gas-phase reaction Al(EtCp)I2 → AlHI2 + cyclo[C(CHCH3)CHCHCHCH] by PBE0-D3(BJ) (remark: not checked against measurements) → reaction enthalpy ΔrH at T = 298 K 206.4 kJ/mol, ΔrS at 298 K, 1 bar 183 J/(mol K)
gas-phase reaction MoCpMe(CO)3 + SiH4 → MoCpH(CO)3 + SiH3Me by CCSD(T)//PBE0-D3(BJ) (remark: not checked against measurements) → reaction enthalpy ΔHr at T = 298 K -71.3 kJ/mol